With DFT (r2SCAN), we obtain for a neutral Va(Sc) center in orthorhombic scandium tantalate in Pnc2, No. 30 (Sc-rich) a ΔEf of 13.72 eV.
Calculations on a neutral Va(Co) center in tetragonal YCo2B2 in I4/mmm, No. 139 (Co-rich) with DFT (r2SCAN) yield a ΔEf of 3.28 eV.
Calculations on a neutral Va(Ti) center in monoclinic titanyl sulfate in C2/c, No. 15 (site 4e at 0 0.09 0.25, Ti-rich) with DFT (r2SCAN) yield a ΔEf of 12.03 eV.
Calculations on a neutral Va(Sr) center in tetragonal distrontium rhodate in I41/acd, No. 142 (Sr-rich) with DFT (r2SCAN) yield a ΔEf of 7.24 eV.